Simulation summary

compound  case  method  remark  result
RuO<sub>4</sub> on partially silylated alpha-cristobalite SiO<sub>2</sub>(101) with 2.4 OSiMe3 and 2.4 OH per nm²  coverage 0.61 per nm², intact  r2SCAN+rVV10  not checked against measurements; one of several forms of this termination; at best metastable, as a reacted form is lower in r2SCAN+rVV10  adsorption energy (negative if bound) -0.61 eV
TaF<sub>5</sub> on am-HfO<sub>2</sub> with a surface OH concentration of 6.7×10¹⁴ cm⁻²  coverage 0.84 per nm², intact  ωB97M-V//r2SCAN+rVV10  not checked against measurements; one small patch, and a learned potential made the glass; counts from the monomer, though the vapour can be largely dimers  adsorption energy (negative if bound) -2.52 eV
MoO2Cl2 adsorbed on bare Si(100), with buckled dimers (p(2×2))  coverage 0.85 per nm², intact  HSE06-D3//r2SCAN+rVV10  the same calculation in r2SCAN+rVV10 missed its lab check; at best metastable, as a reacted form is lower in r2SCAN+rVV10  adsorption energy (negative if bound) -3.43 eV
acetone adsorbed on bare α-Al2O3(0001)  coverage 0.73 per nm², intact  ωB97M-V//r2SCAN+rVV10  -  adsorption energy (negative if bound) -1.72 eV
AsH3 adsorbed on Ru(0001), with a quarter layer of O in hcp hollows (2×2)  coverage 0.99 per nm², intact  RPBE  not checked against measurements; at best metastable, as a reacted form is lower in r2SCAN+rVV10  adsorption energy (negative if bound) -0.78 eV
N<sub>2</sub>H<sub>4</sub> adsorbed on Mo(110) already carrying 12.5 NH adsorbates per square nanometre  1.12 nm² cell  RPBE//rev-vdW-DF2  the same calculation in rev-vdW-DF2 missed its lab check on clean surfaces  adsorption energy E<sub>ads</sub> (negative = bound) 0.17 eV; change in adsorption energy relative to the clean surface (positive = weaker binding) 1.08 eV